DFT results

Q: What does MACE-MPA-0 (machine-learned potential) give for neutral C_i in NbTaC2 [#166] (relative to the pure elements, supercell of 28 atoms)?
A: The formation energy is 4.90 eV.

Q: What does PBE+D3(BJ) give for neutral Va_S (site 4 of 4) in MoSSe [#156] (relative to the pure elements, supercell of 36 atoms)?
A: The formation energy is 3.41 eV.

Task: estimate the RPBE result for neutral Li_i in GeSi2 [#156] (24-atom supercell, Ge-rich conditions) (remark: doubtful: it includes the strain energy of another functional's geometry).
Answer: formation energy 0.61 eV

Q: What does LDA give for neutral In_Al in AlInPSb [#160] (relative to the pure elements, supercell of 28 atoms)?
A: The formation energy is 0.18 eV.

Task: estimate the r²SCAN+rVV10 result for neutral W_S (site 2 of 3) in WTaS3Te [#156] (relative to the pure elements, supercell of 24 atoms) (remark: doubtful: it includes the strain energy of another functional's geometry).
Answer: formation energy 4.65 eV

Task: estimate the MACE-MPA-0+D3(BJ) (machine-learned potential) result for neutral Se_S in In4Se3S [#156] (relative to the pure elements, supercell of 32 atoms).
Answer: formation energy 0.13 eV

Task: estimate the GGA-PBEsol result for neutral As_Sb (site 2 of 2) in In3As2Sb [#1] (relative to the pure elements, supercell of 24 atoms).
Answer: formation energy -0.30 eV

Task: estimate the GGA-PBEsol result for neutral Va_S (next to 3 Zr) in SnZrS4 [#164] (relative to the pure elements, supercell of 24 atoms) (remark: doubtful: it includes the strain energy of another functional's geometry).
Answer: formation energy 3.56 eV

Task: estimate the SevenNet-l3i5 (machine-learned potential) result for neutral Sn_Cu in SnAlCuO4 [#74] (relative to the pure elements, supercell of 28 atoms) (remark: doubtful: it relaxed to a cell whose proportions differ from the given one's by over 8%).
Answer: formation energy 1.53 eV

Task: estimate the GGA-PBE result for neutral Va_P in aluminium phosphide [#44] (in-plane strain: -1% biaxial, plane: (110), cell size: 32 atoms, μ_Al at the Al-rich limit) (remark: doubtful: it includes the strain energy of another functional's geometry).
Answer: formation energy 2.83 eV

Q: What does GGA-PBE give for neutral Ga_In in GaInBAs3 [#156] (relative to the pure elements, supercell of 24 atoms)?
A: The formation energy is -0.62 eV.

Task: estimate the GGA-PBE result for neutral Va_In in GaIn4Sb5 [#82] (relative to the pure elements, supercell of 30 atoms).
Answer: formation energy 2.42 eV

Task: estimate the PET-OMat-S (machine-learned potential) result for neutral Va_S in stannite CZGS [#121] (relative to the pure elements, supercell of 32 atoms).
Answer: formation energy 1.85 eV

Q: What does r²SCAN+D3(BJ)-ATM give for neutral Va_Te (site 1 of 2) in Ga3InTe2Se2 [#156] (relative to the pure elements, supercell of 32 atoms) (remark: doubtful: it includes the strain energy of another functional's geometry)?
A: The formation energy is 2.86 eV.

Task: estimate the GGA-PBEsol result for neutral N_i in germanium(IV) nitride [#220] (28-atom supercell, Ge-rich conditions).
Answer: formation energy 4.19 eV

Task: estimate the r²SCAN+SOC result for neutral Va_Ti in TaTiCN [#160] (relative to the pure elements, supercell of 28 atoms) (remark: doubtful: it includes the strain energy of another functional's geometry).
Answer: formation energy 3.81 eV

Q: What does PET-OMat-S (machine-learned potential) give for neutral Va_Sn in SnZn2SiO6 [#146] (relative to the pure elements, supercell of 40 atoms)?
A: The formation energy is 8.26 eV.

Q: What does PBE+D3(BJ) give for neutral Va_S (site 3 of 3) in MoTaS3Se [#156] (relative to the pure elements, supercell of 24 atoms)?
A: The formation energy is 3.17 eV.

Q: What does GGA-PBEsol give for neutral Cd_Mg in CdMgTe2 [#115] (relative to the pure elements, supercell of 32 atoms)?
A: The formation energy is 0.88 eV.

Q: What does SevenNet-l3i5 (machine-learned potential) give for neutral Va_Mg (next to 9 Mg and 3 Pb) in PbMg5 [#155] (24-atom supercell, Mg-rich conditions)?
A: The formation energy is 0.43 eV.

Task: estimate the GGA-PBEsol result for neutral B_i in PtTi3Si4 [#6] (relative to the pure elements, supercell of 32 atoms).
Answer: formation energy 0.42 eV

Q: What does MACE-MPA-0 (machine-learned potential) give for a neutral H interstitial in Mg6ZnS7 [R-3m] (42-atom cell, from the pure elements)?
A: The formation energy is 1.36 eV.

Task: estimate the PBE+D3 result for neutral Cu_Al in GaAlCu2Se4 [#82] (relative to the pure elements, supercell of 40 atoms) (remark: doubtful: it includes the strain energy of another functional's geometry).
Answer: formation energy 2.37 eV

Task: estimate the r²SCAN result for a neutral Se vacancy (site 1 of 4) in a sheet of SnGeBi4Se4Te4 (28-atom cell, from the pure elements) (remark: doubtful: it includes the strain energy of another functional's geometry).
Answer: formation energy 1.70 eV

Q: What does r²SCAN give for neutral Va_Sb in PbSb2O3S3 [#8] (relative to the pure elements, supercell of 27 atoms)?
A: The formation energy is 4.44 eV.

Task: estimate the GGA-PBEsol result for neutral Va_Al in AlMoTi2 [#225] (relative to the pure elements, supercell of 32 atoms).
Answer: formation energy 3.00 eV

Q: What does PET-OMat-S (machine-learned potential) give for neutral Va_S (3-fold site) in a sheet of Sc4S3Se3 (relative to the pure elements, supercell of 20 atoms)?
A: The formation energy is 3.45 eV.

Task: estimate the PET-MAD-S 1.6 (machine-learned potential) result for neutral Va_Mo (site 2 of 2) in molybdenum mononitride [#194] (32-atom supercell, Mo-rich conditions).
Answer: formation energy -0.15 eV

Q: What does GGA-PBEsol give for neutral Ge_Pd in Al2Ga2PdGe [#160] (relative to the pure elements, supercell of 24 atoms)?
A: The formation energy is 2.30 eV.

Task: estimate the MACE-MPA-0 (machine-learned potential) result for a neutral H interstitial in Ti2CSn MAX phase [P63/mmc] (32-atom cell, from the pure elements).
Answer: formation energy 0.21 eV

Q: What does PET-OMat-S (machine-learned potential) give for neutral H_i in iron mononitride [#119] (in-plane strain: +2.4% biaxial, plane: (001), cell size: 32 atoms, μ_Fe at the Fe-rich limit)?
A: The formation energy is 0.86 eV.

Q: What does r²SCAN+SOC give for neutral Va_W (next to 2 Mo and 6 W) in MoW [#12] (24-atom supercell, Mo-rich conditions) (remark: doubtful: it includes the strain energy of another functional's geometry)?
A: The formation energy is 3.53 eV.